Computed values

formula; space group; functional; remark; result
MgPb2Sn2Te5; Imm2; DFT (PBEsol); doubtful: the gap is so narrow that the bands may be inverted; mh* (harmonic average over directions) 0.183 m_e
monoclinic ScNbO4; C2/m; r2SCAN meta-GGA; without LO-TO splitting; highest phonon wavenumber at q = 0 (without LO–TO splitting) 865 cm^-1
orthorhombic RuIrO4; Cmmm; DFT (PBEsol); -; resistivity ρ at 300 K 12 μΩ·cm
tetragonal ScAl4N5; I-4m2; DFT (PBEsol); -; "shear modulus (VRH average) 81.21 GPa; Young's modulus (Voigt–Reuss–Hill average) 212.8 GPa; C11 356.7 GPa; C12 50.99 GPa; C13 151.7 GPa"